Calculated properties

Task: estimate the r²SCAN on HSE06 geometries result for a pair made of a native O interstitial and H in an interstitial position in polar orthorhombic HfO2 [Pca2_1] (charge 0, spin 1/2, about C1 symmetry, nucleus: Hf with 8 O at 2.07 to 2.25 Å, 2.22 Å from the atom with the most spin) (remark: this charge is never the stable one; the electron may be partly the host's own; the isotropic part lacks core polarization).
Answer: isotropic hyperfine coupling constant of ¹⁷⁷Hf -19.8 MHz and ¹⁷⁷Hf anisotropic hyperfine parameter b (A∥ = a + 2b) -1.00 MHz

Task: estimate the PBEsol on HSE06 geometries result for Ga at the Hf position in HfZrO4 [Pc] (polar orthorhombic phase, Hf and Zr in alternate (001) planes, charge -2, spin 1/2, about C1 symmetry, nucleus: Hf with 7 O at 2.01 to 2.28 Å, 3.57 Å from the atom with the most spin) (remark: this charge is never the stable one; the isotropic part lacks core polarization).
Answer: isotropic hyperfine coupling constant of ¹⁷⁷Hf 1.10 MHz and ¹⁷⁷Hf anisotropic hyperfine parameter b (A∥ = a + 2b) 0.76 MHz